DFT results

Compound	System	Functional	Remark	Energy released per atom on forming the adsorbed cluster from free gas-phase atoms (positive if exothermic) [eV]
6-atom Bi nucleus on a substrate-free MoS2 monolayer with one S vacancy for every 16 top S sites	lowest form found, unreacted with the surface	GGA-PBEsol	the same calculation in r2SCAN+rVV10 missed its lab check	2.74